Computed values

According to PBEsol, perovskite-type BaTiO3 in which neodymium replaces 2 of the barium atoms and aluminum replaces 2 of the titanium atoms in 8 formula units (Cm (No. 8), single SQS cell at zero stress, a ≤ b ≤ c in the pseudocubic setting) (remark: the same calculation in r2SCAN+rVV10 missed its lab check; the cell is polar, so this may be a frozen ferroelectric's response) has a soft-mode frequency along a of 52 cm-1, a soft-mode frequency along b of 86 cm-1, a soft-mode frequency along c of 86 cm-1, a soft-mode share of the ionic permittivity along a of 0.64, a soft-mode share of the ionic permittivity along b of 0.16 and a soft-mode share of the ionic permittivity along c of 0.16. At the r2SCAN molecular dynamics level, the recoil ejection of Cu from the surface of Cu(100), with half a layer of Cl in fourfold hollows (c(2×2)) (kick along the outward normal to the Cu atom, which has 8 Cu-Cu and 2 Cu-Cl bonds to the surface and lies 1.66 Å below the highest atom, 1.01 nm² cell at 0 K, one trajectory after a recoil of 6.634 eV, the departing fragment being the kicked atoms with any ligands that hung on them, less any that have broken away) shows a kinetic energy of the departing fragment along the normal (at 102.3 fs) of 1.98 eV, a kinetic energy of the departing fragment along the normal (at 126.29 fs) of 1.03 eV, a kinetic energy of the departing fragment along the normal (at 155.21 fs) of 1.15 eV and a kinetic energy of the departing fragment along the normal (at 181.21 fs) of 1.18 eV. According to DD-PBE0 on HSE06 geometries, a potassium–aluminum defect pair (K_i–Al_Si) in quartz (silicon dioxide) (space group P3_221) (charge +1, spin 1/2, about C1 symmetry, nucleus: Si with 4 O at 1.60 to 1.63 Å, 3.47 Å from the atom with the most spin) (remark: HSE06, which gave the structure, may spread the hole too far; the isotropic part lacks core polarization) has an isotropic ²⁹Si hyperfine coupling a of 12.4 MHz and an axial ²⁹Si hyperfine coupling b (A∥ = a + 2b) of 0.37 MHz. At the HSE06 level, an oxygen–aluminum defect pair (O_i–Al_Y) in cubic yttrium(III) oxide (most stable configuration of each charge state) (remark: not checked against measurements) shows a transition level above valence band (0/-2) of 2.39 eV, a pressure coefficient of the transition level's height above the valence band (0/-2) of 43 meV/GPa and a pressure coefficient of the transition level's depth below the conduction band (0/-2) of -14 meV/GPa. At the r2SCAN on HSE06 geometries level, a tantalum–chlorine defect pair (Ta_Zr–Cl_O) in monoclinic zirconium oxide (space group P2_1/c) (charge +1, spin 1/2, on the O site with 3 Zr at a mean 2.09 Å, about C1 symmetry, nucleus: Zr with 7 O at 2.04 to 2.25 Å, 3.34 Å from the atom with the most spin) shows a net spin on the atom (in its Voronoi cell) of 0.018 electrons. According to LAK on r2SCAN geometries, Sb-doped diamond (Fd-3m) with [Sb] = 1.4×10²¹ cm⁻³ (0.781 at.% on C sites) (periodically doped with neutral impurities, r2SCAN cell parameters from before doping, excluding SOC) (remark: not checked against measurements) has a dopant scattering potential for electrons (rms matrix element times cell volume, between states 0.88 Å⁻¹ apart and 0.00 eV from the band edge) of 53 eV Å³. At the r2SCAN+rVV10 level, the reaction Si-C + HBr → Si-Br + H-C of one molecule with one Si-C bond in a-SiOCN containing 11 at.% H (Si40O40N18C10H14 cell) (one typical site, d(Si–C) = 1.88 Å, ∠Si–C–X = 106°, 106° and 129° to this bond, attacked Si coordination 2 O + 1 N + 1 C, leaving C coordination 2 H + 2 Si) (remark: this method missed its lab check on reaction energies; the glass is a bond-switching model) shows a free energy of reaction (each gas at 1 bar, 25 °C) of 1.56 eV, a free energy of reaction (each gas at 1 bar, 400 °C) of 2.16 eV and a free energy of reaction (each gas at 1 bar, 900 °C) of 2.93 eV. According to r2SCAN+rVV10, the reaction O-H* + Mn(iPr-amd)2 → O-Mn(iPr-amd)* + HiPr-amd (first ligand exchange; iPr-amd = N,N'-diisopropylacetamidinato) on hydroxylated α-Al2O3(0001), with 15.3 bridging OH per nm² (1.37 nm² cell) (remark: not checked against measurements) has a reaction energy (from the separated reactants to the separated products) of -0.31 eV, a reaction energy (from the separated reactants to the separated products, at the best site found) of -0.81 eV, a reaction energy (from the separated reactants to the adsorbed products, before desorption) of -1.09 eV and a desorption energy of the gaseous product of 0.78 eV. At the harmonic transition-state theory on RPBE//rev-vdW-DF2 level, scission of surface-bound HCOOH into surface-bound HCO and OH on Mo(321) predosed with Br to 6.3 atoms/nm² (periodic surface cell of 1.11 square nanometres) (remark: the reactant is unbound in this method, so this means little) shows a log10 of the forward rate constant in s⁻¹ (200 °C) of 9.1, a log10 of the forward rate constant in s⁻¹ (300 °C) of 9.7 and a log10 of the forward rate constant in s⁻¹ (400 °C) of 10.2. At the r2SCAN+rVV10 level, the band of the antisymmetric N-B stretch of BH2 bonded to B and N (2 modes per cell) at the reacting site after the step N-H* + B2H6 → N-B2H5* + H2 on β-Si3N4(0001) with NH2 and NH coverages of 6.0 and 6.0 nm⁻² (slab model with a cell area of 1.5 nm²) (remark: such values missed their lab check in r2SCAN+rVV10; the product may have lower forms) shows a harmonic wavenumber (intensity-weighted mean) of 734 cm-1 and a harmonic wavenumber with D in place of H of 672 cm-1. At the PBEsol on HSE06 geometries level, a substitutional gold impurity at the gallium site in gallium(III) nitride (GaN) (charge -1, spin 1/2, about C3v symmetry, nucleus: Au with 4 N at 2.15 to 2.22 Å, part of the defect and with the most spin) shows a net spin on the atom (in its Voronoi cell) of 0.370 electrons. At the r2SCAN+rVV10 level, the reaction OH* + H2O2 → OOH* + H2O (surface group's replacement) on monoclinic HfO2(-111) bearing 2.3 terminal OH and 2.3 bridging OH per nm² (hydroxylated) (computational cell spanning 1.31 nm^2) (remark: the reference surface relaxed to a lower form; the surface rearranged as it relaxed) shows a zero-point correction to the activation barrier (from the adsorbed state) of -0.01 eV, a zero-point correction to the transition-state energy (relative to the separated reactants) of 0.05 eV and a zero-point correction to the reaction energy (from the separated reactants to the separated products) of -0.04 eV. At the optB88-vdW//rev-vdW-DF2 level, the reaction (Cp)* → cyclo[CCHCHCHCH]* + H* on Si-terminated NiSi2(111) precovered with 7.8 O per nm² (periodic surface cell of 1.15 square nanometres) (remark: the same calculation in rev-vdW-DF2 missed its lab check on clean surfaces' barriers; the surface itself rearranges; the layer rearranges into a lower form than its reference; the layer has a lower arrangement that the search missed; counts from the reactant's rearranged layer; the search may have missed a lower arrangement of the layer; may include a further rebuilding of the surface) shows an activation barrier from the adsorbed reactant of 1.52 eV. According to r2SCAN molecular dynamics, the Al knock-on in aluminum trifluoride (AlF3) (α-AlF3 structure, struck atom bonded to 6 F, 176-atom cell, T = 0 K, recoil along [1 -0.81 -0.19 0.09] (four-index hexagonal axes), 38° off the nearest bond vector, passing 1.0 Å from the F atom 3.4 Å ahead) has a farthest excursion of the struck atom (after a recoil of 35.7 eV) of 3.77 Å, a farthest excursion of the struck atom (after a recoil of 39.1 eV) of 3.78 Å and a farthest excursion of the struck atom (after a recoil of 42.8 eV) of 3.65 Å. According to r²SCAN, a Ga atom (bonded to 4 O; to 5 O without the defect; 2.38 Å from the defect) at an O vacancy (charge +2; the missing O was bonded to 4 Ga; nearest metals Ga at 2.0 Å, Ga at 2.1 Å, Ga at 2.3 Å, Ga at 2.4 Å and Ga at 3.6 Å) in amorphous GaZnO_x (Ga/Zn = 5/1) (remark: not checked against measurements; a learned potential made the glass; without the cell's charged background, about 0.2 eV higher per unit of positive charge; with the core hole its sign may differ) has an initial-state Ga 1s binding-energy shift (relative to its element's mean in the defect-free film) of 0.46 eV and an initial-state Ga 1s binding-energy shift (relative to the same atom without the defect) of 0.27 eV. According to r2SCAN + T-matrix, a substitutional hydrogen impurity at the arsenic site in cubic boron arsenide (charge state -1, 1 unpaired electron, off-center H) (remark: not checked against measurements; leaves out scattering by the defect's spin or reorientation) has a lowest resonant phonon-scattering frequency (sharp or broad, from the scattering phase shifts) of 6.9 THz.